{"compound": "a free-standing (110) film of 8 cation layers cut from tetragonal (P42/nmc) ZrO2", "system": "indexed on a 3.6 × 3.6 × 5.2 Å cell, with 2 H2O taken up on each face per 26 Å² cell", "method": "one-shot HSE06 on r²SCAN+rVV10 orbitals and geometries", "remark": "the same calculation in r2SCAN+rVV10 missed its lab check; the bare film is only metastable", "binding energy per adsorbed H2O relative to the pristine film (negative for favorable binding) [eV]": -1.490}
{"compound": "reaction chd* → cyclo[CH2CHCHCHCHCH]* + H* on Mo(110) precovered with 2.3 (Cp) per nm²", "system": "1.75 nm² cell, chd: 1,3-cyclohexadiene", "method": "harmonic transition-state theory on rev-vdW-DF2", "remark": "this method missed its lab check on clean surfaces' barriers; may be too fast, as any rise to the separated fragments isn't counted", "log10 of the forward rate constant in s⁻¹ at 200 °C": 12.3, "log10 of the forward rate constant in s⁻¹ at 300 °C": 12.5, "log10 of the forward rate constant in s⁻¹ at 400 °C": 12.7}
{"compound": "ordered Hf0.5Zr0.5O2", "space_group": "Pc", "system": "C_O-Mg_Hf, polar orthorhombic phase, Hf and Zr in alternate (001) planes, charge -1, spin 1/2, on the O site with 2 Hf and 1 Zr at a mean 2.11 Å, about C1 symmetry, nucleus: O with 1 C at 1.40 Å, 1 Mg at 2.01 Å and 1 Zr at 2.14 Å, 1.4 Å from the atom with the most spin", "method": "r²SCAN on HSE06 geometries", "nuclear quadrupole coupling constant of ¹⁷O [MHz]": -7.54, "net unpaired spin inside the atomic Voronoi polyhedron [electrons]": 0.118}
{"compound": "CH3N(CH3)CH2C(CH2)O* dissociation to CH3N(CH3)CHC(CH2)O* and H* on NiSi(010) with mixed Ni/Si termination (indexed with b < a < c)", "method": "r²SCAN+rVV10//rev-vdW-DF2", "remark": "not checked against measurements", "reaction energy for separately adsorbed reactants and products [eV]": -0.74}
{"compound": "Al7BN8", "space_group": "Cm", "system": "Mn on Al's site, an ordered alloy, on the 4b site with 4 N neighbours at a mean 1.90 Å, with the pure elements as reservoirs", "method": "HSE06", "remark": "a hybrid suits this metal reservoir poorly; not checked against measurements", "formation energy E_f of the defect with charge -2 for a Fermi level at the top of the valence band [eV]": 9.78}
{"compound": "2H-MoSe2 (P63/mmc) with Sb on 6.25% of the Se sites (2.0×10²¹ cm⁻³)", "system": "bulk layered crystal, periodic array of neutral dopants, at the undoped r2SCAN+rVV10 lattice, no spin-orbit coupling", "method": "r²SCAN on r²SCAN+rVV10 geometries", "remark": "the same calculation in HSE06 missed its lab check", "computed dopant-induced band-gap change ΔEg between host-derived band edges [eV]": -0.102}
{"compound": "AlTi2C", "space_group": "P6_3/mmc", "system": "Ni diffusion via vacancies, Al-site substitutional–vacancy pair, vacancy also on the Al site", "method": "PBEsol on r²SCAN geometries", "remark": "the same calculation in r2SCAN missed its lab check; a lower path may be missing; diffusion in real samples may be far faster", "activation energy of diffusion with equilibrium vacancies, referenced to bulk Al [eV]": 3.70}
{"compound": "hydrogen-terminated silicon (100)-(2×1) with one hydrogen atom at each end of every dimer", "system": "band of the symmetric C-H stretch of CH3 bonded to C (6 modes per cell) at the reacting site after the step Si-H* + Hf(NEt2)4 → Si-Hf(NEt2)3* + HNEt2, computational cell 1.2 nm² in area", "method": "rev-vdW-DF2", "remark": "not checked against measurements; the product may have lower forms", "IR intensity per cell with the field normal to the surface [km/mol]": 24}
{"compound": "hexagonal La2O3", "space_group": "P-3m1", "system": "Ge on La's site next to Ge on La's site, charge -2, on the O site with 4 La at 2.37 to 2.45 Å, atom: O with 1 Ge at 1.83 Å and 2 La at 2.35 to 2.46 Å, part of the defect", "method": "PBEsol ΔSCF on r²SCAN geometries", "remark": "such values missed their lab check", "O 1s binding energy minus its site-averaged value in the defect-free lattice [eV]": 0.07}
{"compound": "layered hexagonal GaN co-doped with 12.5 cat% Mg and 4.17 cat% Mo, held flat", "system": "stress-free, Ga40Mg6Mo2N48 SQS supercell, one configuration", "method": "LDA", "remark": "not checked against measurements", "energy relative to the wurtzite-type (B4) structure [meV per formula unit]": 322.0}
{"compound": "m-hafnium oxide", "system": "Te_O, charge -1, spin 1/2, on the O site with 3 Hf at a mean 2.08 Å, about C1 symmetry, nucleus: O with 4 Hf at 2.13 to 2.21 Å, 2.13 Å from the atom with the most spin", "method": "HSE06", "principal component of A(¹⁷O) with the smallest absolute value [MHz]": 3.23, "¹⁷O A-tensor eigenvalue of intermediate magnitude [MHz]": 5.11, "¹⁷O principal hyperfine coupling constant (largest in magnitude) [MHz]": -5.48, "core-polarization contribution to the ¹⁷O isotropic hyperfine coupling constant [MHz]": 0.87}
{"compound": "Mg3CdTe4", "space_group": "P-43m", "system": "Fe on Mg's site, an ordered alloy", "method": "r²SCAN+rVV10 with HSE06 band edges", "remark": "such peaks were too low in GaN; this method missed its lab check on levels", "emission maximum assuming radiative electron capture by a center of charge +1 [eV]": 1.71}
{"compound": "hafnon (hafnium silicate)", "system": "Al_Si-H_i, charge -1, spin 1/2, about C1 symmetry, nucleus: Al with 4 O at 1.73 to 1.75 Å and 1 H at 1.93 Å, part of the defect, 1.93 Å from the atom with the most spin", "method": "PBEsol on HSE06 geometries", "remark": "this charge is never the stable one", "²⁷Al quadrupolar coupling constant [MHz]": -8.70, "net unpaired spin inside the atomic Voronoi polyhedron [electrons]": 0.007}
{"compound": "germanium", "system": "Ni_Ge, ground-state structure at each charge state q", "method": "HSE06", "remark": "the spin is unsure", "thermodynamic transition level ε(-1/-2) relative to the valence band maximum at a hydrostatic volumetric strain of -1.5% [eV]": 0.374, "thermodynamic transition level ε(-1/-2) relative to the valence band maximum at a hydrostatic volumetric strain of +1.5% [eV]": 0.320, "thermodynamic transition level -1/-2 above the valence band edge for -2% biaxial strain on (001), in the most stable defect orientation [eV]": 0.382, "thermodynamic transition level -1/-2 above the valence band edge for +2% biaxial strain on (001), in the most stable defect orientation [eV]": 0.247, "CTL (-1/-2) from the valence band edge at -1% strain, [110] uniaxial loading, most favourable orientation [eV]": 0.318, "CTL (-1/-2) from the valence band edge at +1% strain, [110] uniaxial loading, most favourable orientation [eV]": 0.321}
{"compound": "H3PO4 attack on a SiF3-OSiH3 cluster representing SiO2 with Si–O bond rupture in aqueous medium", "system": "with 6 extra explicit water molecules and 1 M etchant, via an associative route", "method": "LC-ωPBE-D3(BJ)/SMD//B3LYP-D4", "remark": "this method missed its lab check", "G(INT3, adduct) − G(separated reactants) at 25 °C [kJ mol⁻¹]": 16.6, "relative Gibbs energy of TS4 (Si-O bond breaking, 25 °C, separated reactants set to zero) [kJ mol⁻¹]": 42.9, "G_rel of the product complex (25 °C, reference: infinitely separated reactants) [kJ mol⁻¹]": 29.1}
{"compound": "isolated Al adatom at an Bi-alloyed A-type step edge on Al(111) (Bi in alternate edge sites)", "method": "transition-state theory on PBEsol with r²SCAN+rVV10's prefactor", "remark": "the same calculation in r2SCAN+rVV10 missed its lab check on barriers; the adatom is metastable, as it's lower once it enters or rearranges the surface; the added element's arrangement is assumed", "k_hop,down per path (T = 25 °C) [s⁻¹]": 2100, "k_hop,down per path (T = 100 °C) [s⁻¹]": 190000, "k_hop,down per path (T = 250 °C) [s⁻¹]": 3.1e+07, "k_hop,down per path (T = 400 °C) [s⁻¹]": 5.3e+08}
{"compound": "interstitial O at the (11-21)[1-100] symmetric tilt grain boundary in hcp Ti", "system": "one oxygen atom for every 0.25 nm² of grain boundary, elongated normal to it at 0 K with transverse dimensions constrained, 36-site bicrystal of least width 5.1 Å, boundaries separated by 13 Å, strain based on the clean bicrystal's length, positive values tensile", "method": "RPBE", "remark": "a lower structure of the boundary may exist; the cell's two boundaries interact; the boundary hardly binds this guest, so it's unlikely to reach this coverage", "normal stress σn (ε = 0%) [GPa]": -1.1, "normal stress σn (ε = 3%) [GPa]": 3.7, "normal stress σn (ε = 6%) [GPa]": 7.5, "normal stress σn (ε = 9%) [GPa]": 10.1, "normal stress σn (ε = 12%) [GPa]": 12.4, "normal stress σn (ε = 15%) [GPa]": 13.9}
{"compound": "gas-phase reaction [LaMe3]2 → 2 LaMe3", "method": "a collision-limit estimate on r²SCAN-D4//PBE0-D3(BJ)", "remark": "not checked against measurements", "log10 k∞ (s⁻¹), upper bound, 200 °C": -4.8, "log10 k∞ (s⁻¹), upper bound, 300 °C": -0.6, "log10 k∞ (s⁻¹), upper bound, 400 °C": 2.3}
{"compound": "tungsten disilicide", "space_group": "I4/mmm", "system": "W-rich by 0.2 at.%", "method": "PBEsol + dilute-defect thermodynamics", "remark": "the same calculation in r2SCAN missed its lab check on diffusion in compounds; may not be converged with the cell's size", "effective activation energy of Si vacancy diffusion along the c axis at 300 °C (formation + migration) [eV]": 1.91, "effective activation energy of W vacancy diffusion along the c axis at 300 °C (formation + migration) [eV]": 12.06, "Ea,eff for Si_i-mediated diffusion along [001] at 300 °C (formation + migration) [eV]": 9.51}
{"compound": "S on Si's site near the interface of pseudomorphic Si0.75Ge0.25 on Si(001)", "system": "2.1 Å into Si from interface 1, 4-fold Si-coordinated site", "method": "HSE06", "remark": "one site in one model", "net spin magnetic moment in charge state +1 [μ_B]": 1, "nearest-neighbor distance of the S atom, to Si, charge state +1 [Å]": 2.317, "IAO-based partial atomic charge on S at total charge +1 [e]": -0.15, "Hirshfeld spin moment of the Si atom carrying the most spin, charge state +1 [μ_B]": 0.39}
{"compound": "gaseous Zr(C5Me5)2H2", "system": "from the crystalline phase in P21212 with Z_prim = 8", "method": "rev-vdW-DF2", "dipole moment [D]": 2.17, "mean Zr–C bond distance [Å]": 2.518}
{"compound": "bare MgO(100)", "system": "ordered monolayer of the carboxylic acid C5H10O2 (R-COOH → RCOO* + H*, R = butyl, H* on a surface anion), 4.55 molecules per nm², 2 per cell", "method": "BEEF-vdW on rev-vdW-DF2 geometries", "remark": "not checked against measurements", "monolayer formation energy per molecule from the uncoated substrate and the vapor (negative values favorable) [eV]": -1.48}
{"compound": "β-gallium oxide", "system": "Li_Ga-H_i, charge +1, spin 1, on the Ga site with 4 O at a mean 1.84 Å, about Cs symmetry, nucleus: Li with 4 O at 1.84 to 1.96 Å and 1 H at 2.11 Å, part of the defect, 1.88 Å from the atom with the most spin", "method": "r²SCAN on HSE06 geometries", "⁷Li Fermi contact coupling A_iso [MHz]": -3.25, "anisotropic ⁷Li hyperfine constant b (A∥ = a + 2b) [MHz]": 1.38, "⁷Li quadrupolar coupling constant CQ [MHz]": 0.17, "net unpaired spin inside the atomic Voronoi polyhedron [electrons]": -0.008}
{"compound": "the reaction Ti(N(CH3)2)4(g) + SiH4(g) → TiSi(s) + 4 CH3NCH2(g) + 4 H2(g)", "method": "RPBE//rev-vdW-DF2", "remark": "this method missed its lab check, putting depositions too far uphill", "electronic energy of reaction [eV]": 4.06, "reaction free energy at 200 °C with each gas at 1 bar [eV]": -0.49, "reaction free energy at 300 °C with each gas at 1 bar [eV]": -1.29, "reaction free energy at 400 °C with each gas at 1 bar [eV]": -2.10}